DFT results

1. 4H-silicon carbide, Ti-Cl pair (TiSi–ClC), 4H polytype, charge -1, spin 1, on the quasi-cubic site of C and the quasi-cubic site of Si, about Cs symmetry, nucleus: Ti with 4 C at 2.05 to 2.47 Å and 1 Cl at 2.37 Å, part of the defect and with the most spin: r²SCAN on HSE06 geometries (remark: not checked against measurements) quadrupole coupling constant eQV_zz/h for titanium-47 35.5 MHz
2. monoclinic HfO2 (P21/c), Ag on Hf's site, charge 0, spin 1/2, about C1 symmetry, nucleus: Ag with 4 O at 1.94 to 2.01 Å, part of the defect, 3.0 Å from the atom with the most spin: r²SCAN on HSE06 geometries (remark: transition-metal guests' couplings missed their lab check) isotropic hyperfine coupling constant of ¹⁰⁷Ag 1.01 MHz, axial component b of the ¹⁰⁷Ag hyperfine tensor (A∥ = A_iso + 2b) -0.52 MHz
3. adsorbate-free AlN(10-10), reaction H2 → H* + H* (dissociative adsorption), slab model with a 0.93 nm² lateral cell: transition-state theory on rev-vdW-DF2//r²SCAN+rVV10 (remark: r2SCAN+rVV10 missed its lab check on barriers) log10 of the reaction rate per free site in s⁻¹ from the gas at 1 Torr and 100 °C 5.5, log10 of the reaction rate per free site in s⁻¹ from the gas at 1 Torr and 200 °C 5.0, log10 of the reaction rate per free site in s⁻¹ from the gas at 1 Torr and 300 °C 4.8, log10 of the reaction rate per free site in s⁻¹ from the gas at 1 Torr and 400 °C 4.6
4. reaction Ni(CH2CHCH2)(Cp)* → Ni(CH2CCH2)(Cp)* + H* on Ni-terminated δ-Ni2Si(100) (axes b < a < c) precovered with 22.9 Ni per nm², slab area 1.05 × 10⁻¹⁴ cm² per cell: optB88-vdW//rev-vdW-DF2 (remark: the same calculation in rev-vdW-DF2 missed its lab check on clean surfaces' barriers; the program warned about an electronic state) saddle-point energy with respect to the gaseous reactant -2.73 eV, transition-state energy relative to that on the clean surface, both referenced to the gas phase -1.28 eV
5. SiH2Cl2* → SiH2Cl* + Cl* on Ni/Si-terminated NiSi(111) with 2.6 preadsorbed PF3 per nm², slab area 1.16 × 10⁻¹⁴ cm² per cell: RPBE//rev-vdW-DF2 (remark: the saddle is mainly another motion than the bond's breaking; the clean surface's value is doubtful) transition-state energy relative to that on the clean surface, both referenced to the gas phase 0.64 eV
6. the reaction Al(C2H5)2(dmap)* → Al(C2H5)2* + dmap* on Al/Cu-terminated η2-CuAl(001) (axes b < c < a), dmap: 1-dimethylamino-2-propoxide: optB88-vdW//rev-vdW-DF2 (remark: the same calculation in rev-vdW-DF2 missed its lab check; no saddle was found on the path) activation energy along the proposed path, from the adsorbed reactant 0.88 eV, apparent activation energy along the proposed path, relative to the reactant in the gas phase -1.35 eV
7. α-quartz SiO2(10-10) surface with 7.6 vicinal silanols/nm², band of the O-H stretch of OH bonded to Si (one mode per cell) at the reacting site after the step O-H* + HfCl4 → O-HfCl3* + HCl, computational cell 1.3 nm² in area: PBEsol (remark: not checked against measurements; the product may have lower forms) IR intensity per cell with the field normal to the surface 44 km/mol
8. rutile GeO2 (P42/mnm), Au on Ge's site, net spin 1 μB at charge 0 and 2 μB at charge -1: r2SCAN (remark: from an extrapolated curve; such barriers missed their lab check, and real ones can be far lower) classical thermal barrier for hole capture from the 1D configuration-coordinate model, starting charge state -1 0.29 eV
9. the gas-phase protolysis Hf(N(CH3)2)4 + H2O2 → Hf(N(CH3)2)3(OOH) + HN(CH3)2: transition-state theory with Eckart tunneling on PBE0-D3(BJ)//ωB97X-D3(BJ) (remark: the same calculation in ωB97M-V missed its lab check on rates; part of the path wasn't followed, so the barrier may be higher; overstated, as the saddle lies below the reactants) log10(k∞/cm³ molecule⁻¹ s⁻¹) at 100 °C -9.4, log10(k∞/cm³ molecule⁻¹ s⁻¹) at 200 °C -9.8, log10(k∞/cm³ molecule⁻¹ s⁻¹) at 300 °C -10.5, log10(k∞/cm³ molecule⁻¹ s⁻¹) at 400 °C -11.1
10. zb-GaN:Li,Si with Li on 2.08% and Si on 4.17% of cation sites, zero external stress, random alloy modelled by one Ga45Si2LiN48 SQS: HSE06 on r²SCAN+rVV10 geometries (remark: not checked against measurements) relative energy (wurtzite phase = 0) 27.4 meV per formula unit
11. bare r-TiO2(110) (r = rutile), etch step *TiF + HF(g) → *TiF-F + H (on 1 O) (HF splitting its H-F bond; once the site has reacted with 1 HF), periodic surface cell, 1.15 nm² in area: RPBE//r²SCAN+rVV10 (remark: not checked against measurements; a higher saddle may lie on the way; sensitive to the slab's thickness) Ea from the adsorbed state 0.51 eV, ETS relative to the separated reactants 0.29 eV, Ea,rev 0.34 eV
12. bare Ru(0001), gain peak (mostly the rock of CH3 bonded to N; the highest in wavenumber of 3 such) in the infrared difference spectrum (after less before, reacting groups only, field normal to the surface, 20 cm-1 line width) of the step Hf(NMe2)4 → Hf(NMe2)3* + NMe2*, 1.0 nm² cell: r²SCAN+rVV10 (remark: not checked against measurements; the product may have lower forms) IR band strength gained per cell, quoted for a single line with the same peak height 10 km/mol